At the PBEsol level, a neutral Te vacancy (next to 3 Ti) in a sheet of TiZrPTe₂ (35-atom simulation cell) shows an electronic DOS in a window of about ±0.4 eV centered on the Fermi energy of 0.482 states/eV per atom.

According to r2SCAN, Ag substituting for Au in YAuZn4 (space group P6/mmm) (25% Ag) has an electronic DOS in a window of about ±0.4 eV centered on the Fermi energy of 0.385 states/eV per atom.